Computed values

Ag1 Ba2 P1 in #166 | HSE | K$_{0}$: 21 GPa
Mo4 Ta3 in #160 | GGA-PBEsol | K$_{0}$: 251 GPa
K2NaBi in P63/mmc | MACE-MPA-0 (machine-learned potential) | K$_{0}$: 14 GPa
ordered CuAlSe$_{0.5}$Te$_{1.5}$ in #5 | CAM-B3LYP | K$_{0}$: 54 GPa